First-principles data

compound, symmetry, system, method, remark, result
Na3OCl, Pm-3m, on the lattice of Na3OBr, DFT (r2SCAN), doubtful, directionally averaged hole effective mass (harmonic mean) 2.025 m0
Mo₂SeS₃, "P3m1, #156", biaxially strained by +0.8% in the (0001) plane, GFN1-xTB (tight binding), doubtful: it relaxed to a cell whose proportions differ from the given one's by over 8%, directionally averaged hole effective mass (harmonic mean) 1.208 m0; E_strain 1.289 meV per atom; mean biaxial stress (tension positive) 1.383 GPa
InS, "Pnnm, #58", "(100) in-plane biaxial strain of +3.6%, no out-of-plane cell relaxation", DFT (PBE), -, directionally averaged hole effective mass (harmonic mean) 0.796 m0; E_strain 15.06 meV per atom; mean biaxial stress (tension positive) 2.405 GPa
Li₈GeO₆, "P6₃cm, #185", -, DFT (PBEsol), -, directionally averaged hole effective mass (harmonic mean) 2.213 m0
HgZn₄S₅, "I4̄m2, #119", -, DFT (PBE), -, directionally averaged hole effective mass (harmonic mean) 0.335 m0
CsCuCl₃, "C222₁, #20", biaxially strained by -1% in the (001) plane, BLYP+D3, doubtful: the gap is so narrow that the bands may be inverted, directionally averaged hole effective mass (harmonic mean) 1.849 m0
MnZn₄S₅, "P3m1, #156", biaxially strained by -1.6% in the (112̄0) plane, DFT (PBE), doubtful: the gap is so narrow that the bands may be inverted, directionally averaged hole effective mass (harmonic mean) 0.673 m0
NaLiH₂, "P4/mmm, #123", biaxially strained by +2% in the (001) plane, DFT (PBEsol), -, directionally averaged hole effective mass (harmonic mean) 0.681 m0; E_strain 1.223 meV per atom; mean biaxial stress (tension positive) 1.297 GPa
SiGeP₂O, "P2₁, #4", "(010) in-plane biaxial strain of +1.5%, no out-of-plane cell relaxation", DFT (PBEsol), -, directionally averaged hole effective mass (harmonic mean) 0.748 m0; E_strain 2.570 meV per atom; mean biaxial stress (tension positive) 1.542 GPa
BaPbCu₄O₄, "I4̄m2, #119", -, MS2, -, directionally averaged hole effective mass (harmonic mean) 2.156 m0
W₂SSe₃, -, "nanosheet, εyy = +3%, other strain components zero, y in-plane and ⊥ shortest lattice vector", PW91, doubtful, directionally averaged hole effective mass (harmonic mean) 2.491 m0
ScGaAl₂O₆, "R3, #146", -, DFT (PBE), -, directionally averaged hole effective mass (harmonic mean) 1.696 m0
HfSi₅C₆, "P3m1, #156", -, DFT (r2SCAN), -, directionally averaged hole effective mass (harmonic mean) 0.746 m0
Na₂La₂Si₃O₁₀, "I4/mmm, #139", -, mBJ, -, directionally averaged hole effective mass (harmonic mean) 1.221 m0
KBiHf₂O₆, "Amm2, #38", 5 GPa, DFT (PBEsol), -, directionally averaged hole effective mass (harmonic mean) 1.686 m0
Sr₂CaMoO₆, "Fm3̄m, #225", -, DFT (PBE), doubtful, directionally averaged hole effective mass (harmonic mean) 1.581 m0